* Hf₂SnS₅Se (Cm, no. 8): r²SCAN+rVV10 (remark: doubtful: it includes the strain energy of another functional's geometry) enthalpy of mixing ΔH_mix from the Cm end members Hf₃S₅Se and Sn₃S₅Se 21.05 meV per atom
* HfSn₂S₅Se (Cm, no. 8): B1WC (remark: doubtful: it includes the strain energy of another functional's geometry) enthalpy of mixing ΔH_mix from the Cm end members Hf₃S₅Se and Sn₃S₅Se 33.32 meV per atom